formula  system  method  remark  result
SiO₂(101) (α-cristobalite, 4.9 single silanols/nm²)  reaction O-As(NMe2)2* + H2O → O-As(NMe2)(OH)* + HNMe2 (co-reactant's ligand exchange; following O-H* + As(NMe2)3 → O-As(NMe2)2* + HNMe2; the grafted As is bonded to one O of the surface), slab area 1.63 nm² per cell  transition-state theory on RPBE//r²SCAN+rVV10  r2SCAN+rVV10 missed its lab check on barriers  log10 of the rate constant of crossing the barrier in s⁻¹ (from the adsorbed state, 300 °C) 0.9; log10 of the rate constant of crossing the barrier in s⁻¹ (from the adsorbed state, 400 °C) 2.7
pristine wurtzite ZnO(101̄0)  reaction AlMe3 → AlMe2* + Me* (dissociative adsorption), periodic surface cell, 1.34 nm²  transition-state theory on rev-vdW-DF2//r²SCAN+rVV10  r2SCAN+rVV10 missed its lab check on barriers  log10 of the rate constant of crossing the barrier in s⁻¹ (from the adsorbed state, 100 °C) -3.4; log10 of the rate constant of crossing the barrier in s⁻¹ (from the adsorbed state, 200 °C) 0.1; log10 of the rate constant of crossing the barrier in s⁻¹ (from the adsorbed state, 300 °C) 2.4; log10 of the rate constant of crossing the barrier in s⁻¹ (from the adsorbed state, 400 °C) 4.0
amorphous InGaZnO₄ with a surface OH density of 6.9 nm⁻²  reaction O-H* + Si2H6 → O-SiH3* + SiH4 (first ligand exchange), slab area 1.16 nm² per cell  transition-state theory on r²SCAN+rVV10  this method missed its lab check on barriers; one patch of a glass that a learned potential made  log10 of the rate constant of crossing the barrier in s⁻¹ (from the adsorbed state, 300 °C) 3.1; log10 of the rate constant of crossing the barrier in s⁻¹ (from the adsorbed state, 400 °C) 4.4
hydroxylated (0001) surface of α-Al₂O₃ with a bridging OH density of 15.3 nm⁻²  reaction O-Co(C5H5)* + H2O → O-Co(OH)* + CpH (co-reactant's ligand exchange; following O-H* + CoCp2 → O-Co(C5H5)* + CpH; the grafted Co is bonded to one O and two OH of the surface), periodic surface cell, 1.37 nm²  transition-state theory on ωB97M-V//r²SCAN+rVV10  r2SCAN+rVV10 missed its lab check on barriers; a higher saddle may lie on the way; the products lie above the transition state; the reference surface isn't in its lowest form; the reference surface relaxed to a lower form; the surface rearranged as it relaxed  log10 of the rate constant of crossing the barrier in s⁻¹ (from the adsorbed state, 300 °C) 1.2; log10 of the rate constant of crossing the barrier in s⁻¹ (from the adsorbed state, 400 °C) 2.9